Computed values

With r2SCAN+U, we obtain for Ca2CoVO6 (P21/m) an effective mass of electrons of 3.20 mₑ.